Within hybrid DFT (HSE06), Zn substituting for Pd in HfPd (space group Cmcm) (1 in 12) is found to have a substitutional energy of 1.57 eV.